DFT results

Compound	Space group	Method	Shear modulus of elasticity [GPa]	Modulus of elasticity in tension [GPa]
Ir1 Na1 P1 Rh1	Cmcm	DFT (PBEsol)	45	121
Al4 Cu1 Ge2 Na2 Pt1	I4/mmm	DFT (PBEsol)	35	87
Al1 Zn1	P6_3/mmc	r2SCAN+rVV10	44	114
La2 O1 Sn1	Cmcm	DFT (r2SCAN)	32	82